SOGGA run on Tl₃InH₄S₄ [P1] (remark: doubtful: it includes the strain energy of another functional's geometry) finished: formation energy = -0.12 eV/atom
SCAN run on intermetallic CoIn₂Cu [P4/mmm] (remark: not the ground state) finished: net magnetic moment = 0.28 μB/atom
SOGGA11 run on iron cobalt silicide (Fe₂CoSi) [I4̄m2] finished: calculated band gap = 0.00 eV
LDA run on hafnium copper germanide (HfCuGe) [P6₃/mmc] finished: volume = 15.2 Å³/atom